Computed values

Calculations on a threefold-coordinated Ga atom with one dangling bond and three N neighbours, near the interface between SiO2 and the polar faces of GaN (0.7 Å into the GaN from interface 1, the Ga face, (0001), of GaN against SiO2, total charge 0, reaction: among the atoms of Ga-H + HF, a step that breaks Ga-H and F-H and forms Ga-F, Ga-H and H-H) with r²SCAN+rVV10 (remark: one path at one site in one model; an end point may not be fully relaxed; the path dips below its end; not checked against measurements) yield a relative energy of the final state (zero = neutral passivated site alone + HF gas) of -0.87 eV.